DFT results

Task: estimate the r2SCAN+rVV10 result for monoclinic NiCoGeSi in P2_1.
Answer: electronic density of states near the Fermi level (within about 0.2 eV) 0.416 states/eV per atom

Q: What does r²SCAN give for Ge replacing Al in chalcopyrite AlAgTe2 (site fraction 1/10)?
A: The a is 6.381 Å, the c is 12.16 Å, the ⟨d⟩ from the doped site to its 4 NNs is 2.757 Å and the lattice volume change on a per-atom basis is 0.717 %.

Task: estimate the PBE result for tetragonal Al5Mn2(100) surface in P4/mbm (slab thickness = 8.8 Å).
Answer: electronic density of states near the Fermi level (within about 0.2 eV) 0.548 states/eV per atom, spin polarisation near the Fermi level -23.65 % and highest spin moment of any atom 2.787 Bohr magnetons

Task: estimate the PBEsol result for a neutral Si-on-C antisite defect (site 1 of 3) in trigonal Si3C in P3m1 (cell size N_atoms = 36).
Answer: electronic density of states near the Fermi level (within about 0.4 eV) 0.182 states/eV per atom

Task: estimate the PBE+D3(BJ) result for trigonal GaIn3Se4 in P3m1.
Answer: a 3.964 Å and c 16.58 Å

Q: What does PBE+D3(BJ) give for a sheet of 1T-NbSe2 in P-3m1 (3 layers)?
A: The electronic density of states near the Fermi level (within about 0.2 eV) is 0.556 states/eV per atom.

Task: estimate the PBEsol result for ZnCd4HgS6 in Pm.
Answer: E_form -0.57 eV per atom

Q: What does PBEsol give for orthorhombic HfSiO4(010) surface in Cmmm (slab thickness = 13.0 Å)?
A: The ionization potential (IP) is 7.23 eV.

Task: estimate the PBE result for hexagonal Ti2ZrC in P6_3/mmc.
Answer: electronic density of states near the Fermi level (within about 0.4 eV) 0.820 states/eV per atom

Q: What does PET-OMat-S (machine-learned potential) give for monoclinic GaCaSr3LiAs4 in Cm?
A: The K0 is 37 GPa.

Task: estimate the rSCAN result for a 2D sheet of GeS (remark: doubtful: it relaxed to a cell whose proportions differ from the given one's by over 8%).
Answer: EA 3.40 eV

Task: estimate the LDA (VWN) result for a 2D sheet of CdI2-type FeCl2 (3-layer).
Answer: electronic density of states near the Fermi level (within about 0.2 eV) 0.829 states/eV per atom, spin polarisation near the Fermi level -100 % and highest spin moment of any atom 3.493 Bohr magnetons

Task: estimate the r²SCAN result for a neutral S-site vacancy in rhombohedral SnPbSTe in R3m (28-site supercell, all Δμ = 0 relative to the elemental phases).
Answer: defect formation enthalpy ΔHf 2.31 eV

Task: estimate the PBE result for rhombohedral HfZnO3 in R3c.
Answer: volume 11.9 Å3/atom

Q: What does HSE06 give for trigonal SnSi5C6 in P3m1?
A: The calculated width of the largest electronic gap close to EF is 1.760 eV and the calculated energy gap between occupied and unoccupied states is 1.760 eV.

Task: estimate the PET-OMat-S (machine-learned potential) result for orthorhombic ZnFe2LiAs2(110) surface in Pmma (slab thickness = 7.7 Å).
Answer: γ_surf 1.05 J m⁻²

As measured, MoCaO4 (I41/a) has a formation enthalpy of -369.5 kcal/mol (298 K).
Q: What does r²SCAN give for tetragonal MoCaO4 in I4_1/amd?
A: The E_form is -2.75 eV per atom.

In experiments on SnS (Pnma), the ionisation energy is 4.71 eV (single crystal, 300 K, XPS).
Task: estimate the HSE06@PBE result for alpha-SnS(010) surface in Pnma (slab thickness = 4.0 Å).
Answer: ionization potential (IP) 5.53 eV

Q: What does MS2 give for Ta2CAl in R-3m?
A: The electronic density of states near the Fermi level (within about 0.2 eV) is 0.641 states/eV per atom and the mean Fermi velocity ⟨vF⟩ is 4.148 10⁵ m/s.

Q: What does HSE06 give for tetragonal NbP(100) surface in I4_1md (slab thickness = 10.0 Å) (remark: doubtful: the step to a band edge, which was taken from another method's bands, may not hold here)?
A: The calculated smallest direct gap is 0.275 eV.

Q: What does rev-vdW-DF2 give for WO2F2 in Cmcm?
A: The a is 5.472 Å, the unit cell dimension b is 5.496 Å, the c is 8.618 Å, the density is 6.506 g/cm^3, the average nearest-neighbor distance is 1.822 Å and the avg. interlayer spacing is 4.309 Å.

Q: What does MACE-MPA-0+D3(BJ) (machine-learned potential) give for a neutral Ga-site vacancy (site 4 of 4) in trigonal Ga4Se3S in P3m1 (32-site supercell, all Δμ = 0 relative to the elemental phases)?
A: The defect formation enthalpy ΔHf is 2.42 eV.

Task: estimate the PET-OMat-S+D3(BJ) (machine-learned potential) result for substitutional B in cubic C in Fd-3m (site fraction 1/54).
Answer: substitutional energy 1.25 eV

Q: What does vdW-DF give for tetragonal LiNaI6O16 in P-4?
A: The me* is 1.10 m_e.

Q: What does PET-OMAD-S (machine-learned potential) give for monoclinic InSc4N5(100) surface in C2/m (slab thickness = 18.4 Å)?
A: The γ_surf is 3.22 J m⁻².

Task: estimate the rSCAN result for Zr replacing Ti in β-TiCl3 (25% Zr doping).
Answer: electronic density of states near the Fermi level (within about 0.4 eV) 0.386 states/eV per atom

As measured, Ta2Si (I4/mcm) has a formation enthalpy of -126.4 kJ/mol (tetragonal).
Q: What does RPBE give for Ta2Si in I4/mcm (remark: doubtful: it includes the strain energy of another functional's geometry)?
A: The E_form is -0.54 eV per atom.

Q: What does r²SCAN give for a neutral Zn-on-S antisite defect (site 4 of 6) in monoclinic Zn3CdS3Se in Cm (32-site supercell, all Δμ = 0 relative to the elemental phases) (remark: doubtful: it includes the strain energy of another functional's geometry)?
A: The defect formation enthalpy ΔHf is 4.70 eV.

Task: estimate the PBE+D3(BJ) result for trigonal SbAlSe3 in P3m1.
Answer: C13 17.41 GPa, C33 45.46 GPa, C44 9.28 GPa and Poisson's ratio νH in the Hill approximation 0.304

Task: estimate the HSE06@PBE result for the (110) surface of SiCO4 in C2221 (4.4 Å film).
Answer: calculated VBM–CBM gap 8.42 eV

Task: estimate the PBE result for VWSi4 in C2/m.
Answer: E_form -0.38 eV per atom

Q: What does PBE give for WTi3C4 in R-3m?
A: The electronic density of states near the Fermi level (within about 0.4 eV) is 0.282 states/eV per atom.